{"compound": "NaCaVO₄", "space_group": "Cmcm, no. 63", "system": "Mo-on-vanadium substitution, 1 out of 4", "method": "r2SCAN", "lattice constant a [Å]": 5.937, "lattice constant b [Å]": 9.264, "lattice constant c [Å]": 7.164, "mean distance from the doped site to its 4 nearest neighbours [Å]": 1.829, "change in volume per atom [%]": 1.704}